Computed values

## ZnO (wurtzite), Cd content 50% of cation sites, 0 GPa, one Zn24Cd24O48 quasirandom supercell, spatially uniform +P to −P switching through P6_3/mmc
r²SCAN+rVV10 results
remark: not checked against measurements
ΔE_sw (switching barrier): 56.1 meV per formula unit
end-point energy difference of the switching path (final minus initial) at fixed dopant arrangement: 0.5 meV per formula unit
half of the polarisation reversal 2P_s along the c-axis: 72.5 μC cm⁻²